First-principles data

Task: estimate the DFT (PBEsol) result for CaNi4B (space group P6/mmm).
Answer: mean atomic volume 12.0 Å^3/atom

Q: What does HSE06 hybrid DFT give for GaCrSe3 (space group R3m)?
A: The calculated smallest valence-to-conduction band separation at the same k-point is 1.91 eV.

Q: What does r2SCAN+rVV10 give for PbSn9O20 (space group P2/c)?
A: The formation energy is -1.85 eV per atom.

Q: What does r2SCAN meta-GGA give for Ba3PO2N2H (space group C2/c)?
A: The mean atomic volume is 17.0 Å^3/atom.

Q: What does DFT (PBEsol) give for Sc3Al2 (space group P42/mnm)?
A: The mean atomic volume is 20.6 Å^3/atom.

Task: estimate the r2SCAN+rVV10 result for In2Zr5Te8 (space group C2/m).
Answer: net magnetic moment μ 0.00 μ_B/atom

Task: estimate the r2SCAN+rVV10 result for the (010) surface of SiH2S (space group Amm2).
Answer: surface energy 0.11 J/m²

Q: What does r2SCAN meta-GGA give for Lu2FeCo5B2 (space group P4/mbm)?
A: The mean atomic volume is 11.7 Å^3/atom.

Task: estimate the r2SCAN meta-GGA result for Pb4Zr9N6 (space group P-3m1).
Answer: net magnetic moment μ 0.00 μ_B/atom

Task: estimate the r2SCAN meta-GGA result for a (110) slab of tetragonal Sr2MgTeO6.
Answer: surface energy 1.41 J/m²

Q: What does r2SCAN+rVV10 give for Y3O3(O2)2 (space group Cm)?
A: The G-modulus is 40 GPa and the Young's modulus of elasticity is 107 GPa.

Q: What does the study of a defect (r2SCAN, against HSE06's band edges) give for As incorporated on the Se sublattice (As_Se) in SiSe2 (space group I-42d)?
A: The ΔHf of the defect at EF = E_VBM + Eg/2 in its most favorable growth limit is 1.00 eV.

Q: What does r2SCAN meta-GGA give for ZrRe12Tc12Ge4 (space group I-43m)?
A: The mean atomic volume is 15.0 Å^3/atom.

Task: estimate the r2SCAN meta-GGA result for TiW3 (space group Immm).
Answer: mean atomic volume 15.8 Å^3/atom

Task: estimate the derived from a search for surface states (r2SCAN) result for MgCdZn2Be4Te8 (space group P1) (remark: may differ on a face or cut of like energy).
Answer: semilocal Eg(surface)/Eg(bulk) 98 %

Q: What does r2SCAN meta-GGA give for the (100) surface of CdBe2S3 (space group Cmc21)?
A: The valence band maximum below the vacuum level is 7.05 eV.

Task: estimate the DD-r2SCANH with spin-orbit coupling result for CuGa3P2Se2 (space group P-4m2).
Answer: offset of the lowest direct gap above the band gap computed with DD-r²SCANH 0.00 eV

Task: estimate the r2SCAN meta-GGA result for LiSn3 (space group R-3m).
Answer: formation energy -0.11 eV per atom

Task: estimate the HSEsol result for Mg2CdTe3 (space group Cc).
Answer: net magnetic moment μ 0.00 μ_B/atom

Task: estimate the r2SCAN meta-GGA result for a (010) slab of Be2BPN4 (space group P21/c).
Answer: valence band maximum below the vacuum level 6.40 eV

Q: What does r2SCAN+rVV10 give for a (100) slab of Hg2SnGeAs4 (space group I-4)?
A: The surface energy is 0.64 J/m².

Task: estimate the HSE06 hybrid DFT result for Sr6Si2O9Te (space group Fm-3m).
Answer: net magnetic moment μ 0.00 μ_B/atom

Task: estimate the band alignment in G0W0 (on r2SCAN's bands) result for the (001) surface of Li2(NH3)2Te (space group C2/m) (atoms: as cut).
Answer: G0W0 ionization potential 4.25 eV and G0W0 electron affinity -0.05 eV

Q: What does r2SCAN meta-GGA give for Bi2MgO6 (space group I4/m)?
A: The formation energy is -1.30 eV per atom.